Computed values

compound, symmetry, case, functional, remark, result
CaBi2ZrO6, No. 146, "Vac_Bi^× (site 1 of 2), supercell of 30 atoms", mBEEF, -, total spin magnetic moment of the cell 1 μ_B; max. atomic spin moment ms 0.299 μ_B
Au3In2Bi2, No. 12, -, DFT (PBEsol), -, atomic volume 24.3 Å3/atom
CdCN2, No. 166, "Ge_N, doped with 3.85% germanium", HSE06 hybrid DFT, -, total spin magnetic moment of the cell 1 μ_B
ZrNi4Cu, No. 216, "Cu_Zr^×, supercell of 24 atoms", r2SCAN meta-GGA, -, DOS near EF (about ±0.4 eV) 0.880 states/eV per atom
MoPt2Cu, P4/mmm, -, PET-OMat-S (machine-learned potential), -, atomic volume 14.6 Å3/atom
SrCuNiF6(100) slab, No. 5, film thickness 8.1 Å, r2SCAN+rVV10, -, E_vac − E_CBM 5.56 eV
Bi3SbSe2Te4, No. 6, -, BLYP+D3, -, calculated Eg 0.27 eV
Ge2Mg2Se2STe, Cm, -, HSE06 hybrid DFT, -, mass per unit volume 4.682 g/cm3; average nearest-neighbor distance ⟨dNN⟩ 2.594 Å; unit-cell edge length a 13.41 Å; b lattice parameter 3.943 Å; c lattice constant 6.924 Å; cell angle beta (conventional cell) 97.76 deg
Ru2RhAl3(110) slab, No. 123, film thickness 8.4 Å, r2SCAN-L, -, DOS near EF (about ±0.2 eV) 0.718 states/eV per atom
Ti2Mo3S10, No. 8, -, r2SCAN+D3(BJ), -, mean spacing of neighbouring layers 5.965 Å
TiGe2, No. 11, -, rSCAN, "doubtful: the average over energy may be far from the value at the Fermi level itself, and can even change the other way", DOS near EF (about ±0.4 eV) 0.365 states/eV per atom
In6GaPAs6, No. 44, "Vac_As^× (site 6 of 6), supercell size: 28 atoms, reference: pure elements", DFT (PBEsol), -, defect formation enthalpy ΔHf 2.05 eV
Ag3AuSe2(10-10) slab, No. 155, film thickness 4.2 Å, DFT (PBEsol), -, ionization potential (IP) 5.29 eV
NaCl-type PuP, -, "S_P, 1/16 substitution", DFT-LDA, -, DOS near EF (about ±0.4 eV) 2.923 states/eV per atom; spin polarization near EF 91.67 %; total spin magnetic moment of the cell 77.98 μ_B; max. atomic spin moment ms 4.468 μ_B
Cs3KH4S2Se2, P1, -, DFT (PBEsol), -, direction-averaged hole mass mh (harmonic mean) 0.937 m_e; median energy of optical transitions 7.349 eV; energy relative to the composition-weighted average of Cs2H2SSe and K2H2SSe in their P-1 forms 10.22 meV per atom
Pb2O3(001) slab, No. 14, film thickness 3.6 Å, r2SCAN+rVV10, -, ionization potential (IP) 5.72 eV
TiNiSnS3, -, "As_Sn in a sheet, 1/6 substitution", HSE06 hybrid DFT, -, DOS near EF (about ±0.4 eV) 0.113 states/eV per atom
AgSbSe(010) slab, No. 62, film thickness 4.3 Å, HSE06 hybrid DFT, -, calculated Eg 0.81 eV
pseudowollastonite-type SrSiO3, -, "Sc_Sr (site 1 of 2), 1/6 substitution", DFT (PBEsol), -, total spin magnetic moment of the cell 0.938 μ_B; max. atomic spin moment ms 0.479 μ_B
Sr2TeI2, P-3m1, "Sb substituting for Te, 1 in 7", rVV10, -, calculated largest spacing between adjacent energy levels near the Fermi level 2.035 eV; calculated electronic gap between occupied and empty levels 0.000 eV
ZnSb2, No. 14, -, HSE06 hybrid DFT, -, minimum atomic pair distance r_min 2.624 Å
ZrSnS3Se, Pmn21, "sheet, 1 layer", r2SCAN+D3(BJ)-ATM, doubtful, E_vac − E_CBM 6.18 eV
ZrCuSi2, P4/nmm, "(100) surface, 5.5 Å film", MACE-MPA-0 (machine-learned potential), -, surface energy γ 1.83 J/m^2
Ga2SnI6, No. 146, -, rVV10, -, direction-averaged hole mass mh (harmonic mean) 1.678 m_e; G_VRH 6.62 GPa; E_VRH 17.13 GPa; elastic modulus C11 27.16 GPa; elastic modulus C12 9.38 GPa
Mg2Zn4S5Te, Cm, -, r2SCAN meta-GGA, -, average nearest-neighbor distance around S (CN = 4) 2.398 Å
Hf4NbN4, No. 87, -, r2SCAN meta-GGA, -, DOS near EF (about ±0.2 eV) 0.298 states/eV per atom
YCuS2(11-20) slab, No. 156, film thickness 3.9 Å, HSE06 hybrid DFT, -, ionization potential (IP) 5.72 eV
half-Heusler ZrRhSb, -, "Hf_Zr, 1/8 substitution", r2SCAN meta-GGA, -, calculated largest spacing between adjacent energy levels near the Fermi level 1.298 eV; calculated electronic gap between occupied and empty levels 1.298 eV
IrRhNiAl3, No. 156, "Hg_Al (next to 3 Ir, 2 Ni and 3 Rh), 1/18 substitution", r2SCAN meta-GGA, -, unit-cell edge length a 4.205 Å; c lattice constant 5.153 Å; mean dopant–neighbour distance over the 8 closest atoms 2.689 Å; volume change per atom 1.764 %
VNi6Ge6(10-11) slab, No. 191, film thickness 11.3 Å, r2SCAN meta-GGA, -, work function φ 4.86 eV
NiPd2Fe, No. 123, -, r2SCAN meta-GGA, doubtful: it includes the strain energy of another functional's geometry, energy relative to the composition-weighted average of Ni3Fe and Pd3Fe in their Pm-3m forms 30.38 meV per atom
Y6Bi5Te, C2/m, "(010) surface, 19.8 Å film", SevenNet-0 (machine-learned potential), -, surface energy γ 0.75 J/m^2